At the r2SCAN meta-GGA level, LaLuCu$_{2}$O$_{5}$ in #8 (+2.4% uniaxial strain along [010]) shows a density of states within about 0.2 eV of the Fermi level of 0.265 states/eV per atom, an energy relative to the unstrained cell of 3.747 meV/atom and a uniaxial stress, positive in tension of 3.909 GPa.